Simulation summary

| compound | space group | system | method | remark | result |
|---|---|---|---|---|---|
| a-InGaZnO4 | - | In atom (bonded to 6 O; 3.96 Å from the defect) at an O vacancy with one H 4.0 Å away (charge -1; as H on metal; the missing O was bonded to 1 In, 1 Ga and 1 Zn; the metals nearest to the vacant site are Ga at 1.4 Å, In at 1.7 Å, Zn at 2.2 Å, Zn at 3.3 Å and In at 3.5 Å) | DFT-r2SCAN | such values missed their lab check, which had only other elements; a learned potential made the glass; metals trap two of the electrons, and in HSE06 such forms are almost never as stable as charge +1 | ¹¹⁵In NQCC (C_Q) -146 MHz; asymmetry ηQ of the quadrupole coupling tensor 0.74 |
| monolayer AgScP2Se6 in the CuInP2S6 structure | - | without the polar distortion, lattice held at that of the polar form | DFT (LDA) | not checked against measurements; it has no polar well | ΔE relative to the polar state 0.0 meV per 10-atom cell |
| bare cubic TaN(100), distorted | - | surface Ta atom (bonded to 5 N, and to Ga of the adsorbate; 0.7 Å below the adsorbate-free surface's top heavy atom) beside reacted GaCl3 (split into Cl2Ga (on Ta) and Cl (on Ta)), coverage 0.65 per nm² | r2SCAN ΔSCF on r2SCAN+rVV10 geometries | its lab check passed, but had no case like this; the thin slab distorts; the surface is metastable, as it has a lower form; the slab is probably too thin, so it may be 0.4 eV off; other products may be lower | ΔBE(Ta 4f7/2) vs. the substrate peak -0.34 eV; Ta 4f7/2 CLS in the initial-state approximation, relative to the substrate peak -0.44 eV; final-state (screening) contribution to the Ta 4f7/2 binding energy shift from the substrate line 0.10 eV |
| SiO2/Si(001) (model 4) | - | Si dangling bond (backed by three O) with added F (charge 0; 2.6 Å into the amorphous SiO2 from the interface; nearest its centre are F at 0.8 Å, Si at 0.8 Å and O at 2.0 Å) in a stack | PBEsol on HSE06 geometries | atoms' shifts narrowly missed their lab check; one small model of the interface | change in initial-state Si 2p binding energy caused by the defect at one atom 0.8 Å from its centre 0.67 eV; defect-induced O 1s BE shift without final-state effects (mean of 3 atoms 2.0 Å from the defect center) 0.18 eV; change in initial-state Si 2p binding energy caused by the defect at one atom 2.9 Å from its centre 0.07 eV; change in initial-state O 1s binding energy caused by the defect at one atom 3.1 Å from its centre 0.00 eV; change in initial-state Si 2p binding energy caused by the defect at one atom 3.2 Å from its centre 0.08 eV; defect-induced O 1s BE shift without final-state effects (mean of 2 atoms 3.4 Å from the defect center) 0.04 eV |
| tantalum interstitial in amorphous In2O3 | - | q = +5, EF = Eg/2 above the VBM, average of the lowest-energy sites of all cells | HSE06 on r2SCAN geometries | not checked against measurements; a learned potential made the glass | solution energy relative to an isolated Ta atom -18.30 eV |
| gaseous Co(C2Me2)(CO)2(NO) | - | name: (2-butyne)dicarbonyl(nitrosyl)cobalt | ωB97X-D3(BJ) | - | Co partial atomic charge (Hirshfeld) 0.03 e; Hirshfeld charge on the 2-butyne ligand 0.13 e; charge per CO ligand (Hirshfeld) 0.00 e; net Hirshfeld charge of the nitrosyl ligand -0.16 e |
| Mo2C | Pbcn, no. 60 | fluorine hopping between interstitial positions, along [100], the slowest diffusion direction | r2SCAN + harmonic transition-state theory | not checked against measurements | log₁₀ D (D in m²/s) at 100 °C -33.2; log₁₀ D (D in m²/s) at 400 °C -21.6; log₁₀ D (D in m²/s) at 800 °C -16.2; activation energy for diffusion from the Arrhenius slope at 400 °C 1.93 eV; base-10 logarithm of the Arrhenius prefactor for diffusion in m²/s at 400 °C -7.1 |
| a-In–Ga–Zn–O with cation ratio In:Ga:Zn = 2:3:1 | - | O atom (bonded to 2 In and 2 Ga; 2.94 Å from the defect) at an O vacancy (charge +2; the missing O was bonded to 2 In and 2 Ga; nearest metals Ga at 2.2 Å, In at 2.4 Å, In at 2.5 Å, Ga at 3.0 Å and Ga at 3.3 Å) | LAK on r2SCAN geometries | such values missed their lab check; a learned potential made the glass | ¹⁷O quadrupolar coupling constant C_Q -1.83 MHz |
| a 6-atom Mn cluster on bare β-Mo2N(001) | - | lowest form found, unreacted with the surface | RPBE | the same calculation in r2SCAN+rVV10 missed its lab check; rests on an intact structure that is metastable against reacting with the surface | energy released per atom when isolated adatoms aggregate into the cluster (positive if exothermic) 0.40 eV; binding energy of one atom to the rest of the adsorbed cluster, relative to an isolated adatom (positive if bound) 0.40 eV; Eb = (E_slab + n E_atom − E_cluster/slab)/n 2.67 eV; fragmentation energy into adsorbed clusters of 4 and 2 atoms 0.97 eV; fragmentation energy into adsorbed clusters of 3 and 3 atoms 0.96 eV |
| a Ge vacancy near the interface of SiO2 on relaxed Si0.25Ge0.75(001) | - | 3.3 Å into the Si0.25Ge0.75 from interface 2, at a site bonded to 3 Ge + 1 Si | DFT-HSE06 | one site in one model; a nearby site is lower; a lower state of another sort isn't counted; this method missed its lab check | U_eff (q = 0) 0.37 eV; U_eff (q = -1) 0.52 eV; U_eff (q = -2) 0.50 eV |
| pristine aluminum (111) surface | - | one impact of a neutral 25 eV Ar atom, launched straight down at a 0 K slab, toward a spot 0.1 Å from the highest Al atom, on a line 0.10 Å from a top Al and 1.54 Å from another Al 2.5 Å below the top, depths counted down from the highest host atom, negative values lying above it | r2SCAN molecular dynamics | one trajectory, not a mean | slab KE at t = 1.2 fs 0.00 eV; slab KE at t = 7.1 fs 0.00 eV; slab KE at t = 13 fs 0.00 eV; slab KE at t = 19.1 fs 0.06 eV; slab KE at t = 26 fs 5.28 eV; slab KE at t = 27.5 fs 9.12 eV |
| amorphous Ga-Zn-O with Ga:Zn = 2:1 | - | O atom (bonded to 2 Ga and 1 Zn; 3.56 Å from the defect) at an O vacancy holding two H (charge 0; as two H on metals; the missing O was bonded to 2 Ga and 2 Zn; nearest metals Zn at 1.7 Å, Ga at 2.0 Å, Ga at 2.2 Å, Zn at 2.4 Å and Zn at 3.5 Å) | DFT-r2SCAN | such values missed their lab check; a learned potential made the glass | ¹⁷O quadrupolar coupling constant C_Q 5.60 MHz; asymmetry ηQ of the quadrupole coupling tensor 0.59 |
| hydrolytic Si–Cl bond cleavage by aqueous acid (H3O⁺) in the Si(SiH3)3–Cl cluster model of halogen-etched Si | - | cluster-continuum, 1 added explicit waters, etchant at 1 M, direct pathway without adduct intermediate | ωB97M-V/SMD//B3LYP-D4 | this method missed its lab check; no saddle was found, so a constrained structure stands in for it; with so few waters the separated reactants lie too high, so the etchant seems too reactive | electronic energy of the transition state relative to the separated reactants (Si-O forms and Si-Cl breaks) 65.5 kJ/mol |
| A-La2O3 | - | Bi_La, charge +1, spin 1/2, about C3v symmetry, nucleus: La with 7 O at 2.38 to 2.75 Å, 5.32 Å from the atom with the most spin, mean of 3 alike | DFT-HSE06 | this charge is never the stable one; the isotropic part lacks core polarization | isotropic part of the ¹³⁹La hyperfine tensor 8.05 MHz; anisotropic ¹³⁹La hyperfine coupling constant b (A∥ = a + 2b) 3.29 MHz |
| amorphous Ga-Zn-O with Ga:Zn = 1:5 | - | H atom (of a hydroxyl; nearest O at 0.987 and 1.68 Å; its O has Ga at 1.84 Å (which has 4 O), Zn at 2.03 Å (4 O)) at interstitial H (charge +1; as a hydroxyl; nearest metals Zn at 2.3 Å, Zn at 2.4 Å, Zn at 2.4 Å, Ga at 2.6 Å and Zn at 3.1 Å) | LAK on r2SCAN geometries | such values missed their lab check, which had only other elements; a learned potential made the glass; includes a lasting rearrangement of the glass | C_Q(²H) 0.222 MHz; asymmetry ηQ of the quadrupole coupling tensor 0.09 |
| a-Al2O3/a-InGaZn4O7 stack | - | Zn atom (bonded to 4 O at 1.91 to 2.15 Å; 2.1 Å from the defect's centre; 0.1 Å into the amorphous Al2O3 from the interface) at an O vacancy (charge +2; 1.0 Å into the amorphous InGaZn4O7 from the interface) in a stack | DFT-HSE06 | one small model of the interface; includes a wider rearrangement of the stack | ground-state intrinsic atomic orbital charge q_IAO of Zn 1.53 e |